Calculated properties

When Si–Ge bond cleavage in Si(GeH₃)(OH)₂-GeH₃ (a cluster model of SiGe) by F⁻ in aqueous solution (with 4 extra explicit water molecules and 1 M etchant, via an associative route) is calculated with PBE0-D3(BJ)/SMD//B3LYP-D4 (remark: this method missed its lab check; ωB97M-V's barriers for Ge and SiGe are far above those from measured etch rates), the Gibbs free energy barrier at 25 °C (largest rise from the reactants or any preceding minimum) is 35.9 kJ/mol and the base-10 logarithm of the per-bond Eyring rate in s⁻¹ at 25 °C and an etchant concentration of 1 mol L⁻¹ is 6.5.
We ran PBE0-D3(BJ)/SMD//B3LYP-D4 on the aqueous Al(OH)₂(H₂O)-OAl(OH)₂(H₂O) + HBr reaction (Al–O cleavage, Al₂O₃ cluster model) (adduct-free direct pathway, 1 M etchant as a preformed complex, 3 added explicit waters) (remark: this method missed its lab check; the metal has fewer neighbors than in many solids, so may react far more easily than its film; the metal may hold too few waters; ωB97M-V's barriers on metals are below measured ones; forms with a further bridge, which can be much lower, were left out) and found that its Gibbs free energy barrier at 25 °C (largest rise from the reactants or any preceding minimum) is 59.4 kJ/mol and its base-10 logarithm of the per-bond Eyring rate in s⁻¹ at 25 °C and a pre-associated etchant concentration of 1 mol L⁻¹ is 2.4.